Computed values

With hybrid DFT (HSE06), we obtain for non-centrosymmetric orthorhombic Pca21 HfO$_2$ with Se on 1.56% of the anion positions (Hf$_{32}$O$_{63}$Se cell at its equilibrium lattice parameters) (remark: not checked against measurements) a polycrystalline bulk modulus in the Hill approximation of 211 GPa and an arithmetic mean of the Voigt and Reuss shear moduli of 112 GPa.
Calculations on Cu in an interstitial position paired with a Zn-for-Al substitution ($\mathrm{Cu_{i}}$–$\mathrm{Zn_{Al}}$) in corundum (Al$_2$O$_3$) (charge-state-specific ground-state geometry) with DFT (r2SCAN) (remark: the supercell may bias an open shell's anisotropy; not checked against measurements) yield a lowest principal value of the force dipole tensor at defect charge q = +1, Fermi level at the top of the valence band (positive when it dilates the crystal) of 14.2 eV, an elastic dipole tensor, middle principal component, q = +1, E$_F$ at VBM, positive if the defect expands the lattice of 18.6 eV and a largest elastic dipole eigenvalue at charge +1, Fermi energy at the valence-band maximum (positive if the lattice expands) of 38.5 eV.